formula & functional & remark & result & lab value \\
\hline
β-Ba$_{2}$TiO$_{4}$(001) grown on stannite Ag$_{2}$ZnSnS$_{4}$(110) & r2SCAN+rVV10 with HSE06 band edges & - & band offset VBM(Ba$_{2}$TiO$_{4}$) − VBM(Ag$_{2}$ZnSnS$_{4}$) -1.37 eV; band offset CBM(Ba$_{2}$TiO$_{4}$) − CBM(Ag$_{2}$ZnSnS$_{4}$) 3.07 eV & - \\
P3221 SiO2(10-10) on P42/mnm SnO2(100) & r2SCAN+rVV10 with HSE06 band edges & - & band offset VBM(SiO$_{2}$) − VBM(SnO$_{2}$) -0.37 eV; band offset CBM(SiO$_{2}$) − CBM(SnO$_{2}$) 4.64 eV & - \\
trigonal SnS$_{2}$(0001) grown on orthorhombic AlInN$_{2}$(010) [wurtzite (10-10)] & r2SCAN+rVV10 with HSE06 band edges & - & band offset VBM(SnS$_{2}$) − VBM(AlInN$_{2}$) -0.98 eV; band offset CBM(SnS$_{2}$) − CBM(AlInN$_{2}$) -1.21 eV & - \\
monoclinic NiPS$_{3}$(001) grown on hexagonal WSe$_{2}$(0001) & r2SCAN+rVV10 with HSE06 band edges & - & band offset VBM(NiPS$_{3}$) − VBM(WSe$_{2}$) -1.71 eV; band offset CBM(NiPS$_{3}$) − CBM(WSe$_{2}$) -0.13 eV & - \\
cubic ZnS(100) grown on cubic GaP(100), fit 2 & r2SCAN+rVV10 & - & band offset VBM(ZnS) − VBM(GaP) -0.49 eV & the interface of ZnS with GaP: valence band offset = 0.83 eV (GaP's edge is the higher) \\
hexagonal K$_{3}$As(0001) grown on rhombohedral SnSb$_{2}$Te$_{4}$(0001) & r2SCAN+rVV10 with HSE06 band edges & - & band offset VBM(K$_{3}$As) − VBM(SnSb$_{2}$Te$_{4}$) 0.22 eV; band offset CBM(K$_{3}$As) − CBM(SnSb$_{2}$Te$_{4}$) 0.73 eV & - \\
F-43m InP(100) on I-42m Cu2CdGeSe4(001) & r2SCAN+rVV10 with HSE06 band edges & - & band offset VBM(InP) − VBM(Cu$_{2}$CdGeSe$_{4}$) 0.59 eV; band offset CBM(InP) − CBM(Cu$_{2}$CdGeSe$_{4}$) 1.14 eV & - \\
P63mc ZnO(10-10) on I-42d SiO2(110) & r2SCAN+rVV10 with HSE06 band edges & - & band offset VBM(ZnO) − VBM(SiO$_{2}$) 2.57 eV; band offset CBM(ZnO) − CBM(SiO$_{2}$) -2.73 eV & - \\
SiC(110) (F$\bar{4}$3m) grown on cubic SrTiO$_{3}$(110) & r2SCAN+rVV10 with HSE06 band edges & - & band offset VBM(SiC) − VBM(SrTiO$_{3}$) 2.31 eV; band offset CBM(SiC) − CBM(SrTiO$_{3}$) 1.20 eV & - \\
hexagonal WS$_{2}$(0001) grown on cubic SrF$_{2}$(111) & r2SCAN+rVV10 with HSE06 band edges & - & band offset VBM(WS$_{2}$) − VBM(SrF$_{2}$) 4.24 eV; band offset CBM(WS$_{2}$) − CBM(SrF$_{2}$) -3.32 eV & - \\
cubic BeS(110) grown on monoclinic Nb$_{2}$O$_{5}$(100) & r2SCAN+rVV10 with HSE06 band edges & - & band offset VBM(BeS) − VBM(Nb$_{2}$O$_{5}$) 2.44 eV; band offset CBM(BeS) − CBM(Nb$_{2}$O$_{5}$) 2.41 eV & - \\
cubic K$_{2}$SnCl$_{6}$(111) grown on hexagonal InGaO$_{3}$(0001) & r2SCAN+rVV10 with HSE06 band edges & - & band offset VBM(K$_{2}$SnCl$_{6}$) − VBM(InGaO$_{3}$) -0.19 eV; band offset CBM(K$_{2}$SnCl$_{6}$) − CBM(InGaO$_{3}$) 0.21 eV & - \\
tetragonal HgI$_{2}$(001) grown on tetragonal InGaAs$_{2}$(100) [zincblende (110)] & r2SCAN+rVV10 with HSE06 band edges & - & band offset VBM(HgI$_{2}$) − VBM(InGaAs$_{2}$) -1.29 eV; band offset CBM(HgI$_{2}$) − CBM(InGaAs$_{2}$) -0.08 eV & - \\
tetragonal LaOF(100) grown on C-type Pr$_{2}$O$_{3}$(110) & r2SCAN+rVV10 with HSE06 band edges & 4f levels left out & band offset VBM(LaOF) − VBM(Pr$_{2}$O$_{3}$) -0.18 eV; band offset CBM(LaOF) − CBM(Pr$_{2}$O$_{3}$) 1.17 eV & - \\
cubic CdS(110) grown on zinc-blende ZnTe(110) & r2SCAN+rVV10 with dielectric-dependent hybrid r2SCAN band edges & - & band offset VBM(CdS) − VBM(ZnTe) -1.44 eV & - \\
I23 Bi12GeO20(110) on Cmcm TlI(010) & r2SCAN+rVV10 with HSE06 band edges & - & band offset VBM(Bi$_{12}$GeO$_{20}$) − VBM(TlI) -1.46 eV & - \\